compound & symmetry & system & method & remark & surface energy σ [J/m2] \\
\hline
Sc4AsTe3 & I4/mmm & (100) surface, 5.7 Å film & PET-MAD-S 1.6 (machine-learned potential) & - & 0.33 \\
rhombohedral Fe$_4$CoAl$_2$ & R$\bar{3}$m, no. 166 & (0001)-oriented surface, d$_{slab}$ = 17.3 Å & HSE06 hybrid DFT & doubtful: it includes the strain energy of another functional's geometry & 2.68 \\
monoclinic PdNi$_2$Sn$_4$ & C2/m, no. 12 & (110)-oriented surface, d$_{slab}$ = 3.9 Å & DFT (PBEsol) & - & 1.17 \\
PdNi & C2/m & (001) surface, 17.3 Å film & WC & doubtful: it includes the strain energy of another functional's geometry & 2.18 \\
Al2Si2O7 & P21/c & (010) surface, 9.3 Å film & DFT (PBEsol) & - & 1.11 \\
hexagonal AuZn$_5$ & P$\bar{6}$2m, no. 189 & (10$\bar{1}$0)-oriented surface, d$_{slab}$ = 12.4 Å & r²SCAN+SOC & doubtful: it includes the strain energy of another functional's geometry & 1.00 \\
Mg5Rh4Pt & P4/mmm & (110) surface, 8.7 Å film & r²SCAN+SOC & doubtful: it includes the strain energy of another functional's geometry & 1.67 \\
tetragonal Sc$_2$Zn$_2$Al & P4/mbm, no. 127 & (100)-oriented surface, d$_{slab}$ = 6.7 Å & DFT (PBEsol) & - & 1.56 \\